Simulation summary

| crystal | space group | method | Ti 3d orbital occupancy per atom | DOS-weighted average of E − EF over occupied Ti 3d states [eV] | V 3d orbital occupancy per atom | DOS-weighted average of E − EF over occupied V 3d states [eV] | Zn 3d orbital occupancy per atom | DOS-weighted average of E − EF over occupied Zn 3d states [eV] |
|---|---|---|---|---|---|---|---|---|
| Ti2VZnC | P4/mmm | DFT-r2SCAN | 3.0 | -2.01 | 3.9 | -1.82 | 9.9 | -6.96 |